Task: estimate the optB86b-vdW result for indium thiobromide in Pmmn.
Answer: theoretical density 4.76 g cm⁻³ and E_compound − E_competing phases 13 meV/atom